Simulation summary

A Ga atom (bonded to 5 O; to 6 O without the defect; 3.97 Å from the defect) at an O vacancy (charge +2; the missing O was bonded to 3 In and 1 Ga; nearest metals In at 2.4 Å, In at 2.4 Å, In at 2.5 Å, Ga at 2.6 Å and Ga at 2.6 Å) in amorphous multicomponent oxide with In, Ga and Zn cations in a mole ratio of 2:3:1 was studied in HSE06 on r2SCAN geometries (remark: such values missed their lab check; a learned potential made the glass; includes a lasting rearrangement of the glass), where its nuclear quadrupole coupling constant C_Q of ⁷¹Ga equals 13.7 MHz.

Intact adsorbed NF3 on hydroxylated monoclinic HfO2(001), with 7.6 bridging OH per nm² (coverage 0.95 per nm²) was studied in r2SCAN on r2SCAN+rVV10 geometries (remark: at best metastable, as a reacted form is lower), where its vacuum-level shift upon adsorption (vs. the adsorbate-free surface) equals -0.14 eV.

O_i point defect near the interface of a-ZrO2 on a-Al2O3 (5.3 Å inward from interface 1 in amorphous ZrO2, bonded to 1 O + 2 Zr at q = +2 and to 3 Zr at q = -2) was studied in TASK (remark: one site in one model; a metastable level in HSE06; the glass itself may hold the carrier; not converged with the cell's size; its depth differs with its charge; the same calculation in HSE06 missed its lab check), where its thermodynamic charge-state transition energy (-1/-2) measured from the valence band top of amorphous ZrO2 equals 0.21 eV.

Within DFT-r2SCAN, Si3Ge (P-4m2) with Tl on 4.17% of the Si sites (1.5×10²¹ cm⁻³) (ordered alloy, periodic array of neutral dopants, site beside 2 Si and 2 Ge, at the undoped r2SCAN lattice, site symmetry mm2, no spin-orbit coupling) (remark: the same calculation in HSE06 missed its lab check; another form is close in energy, and other methods may prefer it) is found to have a calculated ΔEg on doping (host-like band edges) of -0.230 eV.

Be on In's site next to O on P's site in zinc-blende InP in F-43m (in its lowest form at each charge) was studied in DFT-r2SCAN, where its relaxation volume at charge +2, Fermi level at the top of the valence band equals 15.6 Å3, its trace of the relaxation volume tensor for q = +2, EF at the CBM equals 42.9 Å3, its lowest (most negative or least positive) strain derivative of the formation energy among defect orientations, (001) biaxial tension, charge state +2, Fermi level at the valence band maximum equals -87 meV/%, its biaxial strain coefficient of the defect formation energy ((001) plane, tensile positive), highest value over all orientations, charge state +2, Fermi energy at the valence-band edge equals -6 meV/%, its strain sensitivity of the defect formation energy under [110] uniaxial tensile stress, signed minimum over orientations (q = +2, Fermi level at VBM) equals -56 meV/% and its upper limit over orientations of the formation energy vs. tensile strain slope, uniaxial stress along [110], charge +2, Fermi energy at the valence band edge equals 11 meV/%.

Cr solute substituting for Nb at the edge dislocation with Burgers vector 1/2⟨111⟩ in Nb in Im-3m (1/2⟨111⟩(110) slip system, dislocation line along ⟨112⟩, one defect every 8.0 Å along the dislocation) was studied in RPBE on PBEsol geometries (remark: the same calculation in r2SCAN missed its lab check in other metals), where its segregation energy to the dislocation, sign chosen so that positive means attraction equals 0.52 eV.

A C atom (in C8H21HfO4; bonded to 2 H, O and C; C-O 1.45 Å, C-C 1.51 Å) of reacted Hf(OEt)4 (turned into C8H21HfO4 (with H from the slab, on Ru)) on ruthenium (0001) bearing a complete H adlayer in the fcc positions (adsorption density 0.63 nm⁻²) was studied in r2SCAN+rVV10 (remark: other products may be lower), where its bonded C–H distance equals 1.09 Å and its height above the topmost non-hydrogen atom of the adsorbate-free surface equals 3.6 Å.

An N atom (bonded to 4 Ti at 1.95 to 2.08 Å; 2.2 Å from the defect's centre; in the electrode's outer plane) at a Ti vacancy (in the electrode's outer plane) in a stack of TiN(001)/a-SiO2/TiN(001) MIM structure with 1.7 added oxygen atoms per nm² was studied in LAK ΔSCF on r2SCAN geometries (remark: atoms' shifts narrowly missed their lab check; one small model of the interface), where its defect-induced shift in the N 1s binding energy of the same atom equals -0.68 eV.